non-crystalline 61.1SnO₂·14.6In₂O₃·12.5Ga₂O₃·11.8Al₂O₃
functional: r2SCAN+rVV10
remark: a learned potential made the glass
constant-volume specific heat (harmonic approximation, 500 K): 0.495 J/g·K
constant-volume specific heat (harmonic approximation, 600 K): 0.513 J/g·K

amorphous La2Si2O7, Ce on La's site
functional: DFT-HSE06
remark: this method missed its lab check; a learned potential made the glass
spread (1σ) across sites of the vertical defect level above Ev for charge +1 to 0: 0.49 eV
spread (1σ) across sites of the vertical defect level above Ev for charge 0 to +1: 0.41 eV

non-crystalline 53.8Al₂O₃·36.9MgO·9.2HfO₂
functional: r2SCAN+rVV10
remark: a learned potential made the glass
Born effective charge averaged over Al atoms: 2.71 e
Born effective charge averaged over Hf atoms: 4.40 e
Born effective charge averaged over Mg atoms: 2.03 e
Born effective charge averaged over O atoms: -1.88 e

non-crystalline 82.9HfO₂·10.5Al₂O₃·6.6SiO₂
functional: DFT-r2SCAN
remark: a learned potential made the glass
zero-frequency dielectric constant: 15.768

a-Ni₅₇W₄₃
functional: DFT-r2SCAN
remark: a learned potential made the glass; some cells are partly ordered
constant-volume specific heat (harmonic approximation, 100 K): 0.136 J/g·K
constant-volume specific heat (harmonic approximation, 150 K): 0.173 J/g·K
constant-volume specific heat (harmonic approximation, 200 K): 0.192 J/g·K
constant-volume specific heat (harmonic approximation, 250 K): 0.201 J/g·K
constant-volume specific heat (harmonic approximation, 300 K): 0.207 J/g·K
constant-volume specific heat (harmonic approximation, 400 K): 0.213 J/g·K

amorphous Al78Si16B6 oxynitride with 35% N
functional: DFT-r2SCAN
remark: a learned potential made the glass
zero-frequency dielectric constant: 8.679

non-crystalline Nb₂₈.₅₇O₇₁.₄₃, antimony-on-niobium substitution
functional: DFT-HSE06
remark: this method missed its lab check; a learned potential made the glass
spread (1σ) across sites of the vertical defect level above Ev for charge -1 to 0: 0.31 eV
spread (1σ) across sites of the vertical defect level above Ev for charge -1 to -2: 0.24 eV
spread (1σ) across sites of the vertical defect level above Ev for charge -2 to -1: 0.32 eV

non-crystalline (In₂O₃)₀.₂₄₂(SnO₂)₀.₄₈₄(ZnO)₀.₂₇₃
functional: r2SCAN+rVV10
remark: a learned potential made the glass; this method failed its lab check; its conductivities tend to be low
harmonic (Allen-Feldman) thermal conductivity at 100 K: 0.452 W/mK
harmonic (Allen-Feldman) thermal conductivity at 150 K: 0.594 W/mK
harmonic (Allen-Feldman) thermal conductivity at 200 K: 0.692 W/mK
harmonic (Allen-Feldman) thermal conductivity at 250 K: 0.760 W/mK
harmonic (Allen-Feldman) thermal conductivity at 400 K: 0.863 W/mK
harmonic (Allen-Feldman) thermal conductivity at 500 K: 0.894 W/mK

non-crystalline 67Al₂O₃·33La₂O₃
functional: r2SCAN+rVV10
remark: a learned potential made the glass
κ_min (Cahill-Pohl, 300 K): 0.99 W/mK
Cahill–Pohl κ_min in the high-temperature limit: 1.1 W/mK
speed of sound (longitudinal): 5.55 km s⁻¹
shear-wave velocity VS: 2.88 km s⁻¹

amorphous Fe55B25Al20
functional: DFT-r2SCAN
remark: a learned potential made the glass
density (d): 6.064 g cm⁻³
mean coordination number: 11.915
bond length averaged over all bonds: 2.462 Å
E_form: -0.051 eV per atom

non-crystalline 77.5HfO₂·15.6Al₂O₃·6.9ZrO₂
functional: r2SCAN+rVV10
remark: a learned potential made the glass
constant-volume specific heat (harmonic approximation, 100 K): 0.125 J/g·K
constant-volume specific heat (harmonic approximation, 150 K): 0.192 J/g·K
constant-volume specific heat (harmonic approximation, 200 K): 0.247 J/g·K
constant-volume specific heat (harmonic approximation, 250 K): 0.290 J/g·K
constant-volume specific heat (harmonic approximation, 300 K): 0.322 J/g·K
constant-volume specific heat (harmonic approximation, 400 K): 0.363 J/g·K

amorphous Hf93Al7 oxide
functional: r2SCAN+rVV10
remark: a learned potential made the glass
mass per unit volume: 9.24 g cm⁻³